DFT results

When TiW [Cmme] is calculated with MACE-MPA-0 (machine-learned potential) (remark: without LO-TO splitting), the top optical phonon is 171 cm⁻¹.